Calculated properties

We ran DFT-HSE06 on a (110) film of Ta3Nb4Rh (about 9 Å thick, with V for the outermost Nb) and found that its density of states within about 0.2 eV of the Fermi energy is 0.608 states/eV per atom, its spin polarization near E_F is -1.36 % and its highest spin moment of any atom is 2.350 μ_B.

When a neutral Ta-on-Cu antisite defect (TaCu) in TaAu2Cu (P4/mmm) (32 atoms per supercell) is calculated with DFT-r2SCAN, the density of states within about 0.4 eV of the Fermi energy is 0.566 states/eV per atom.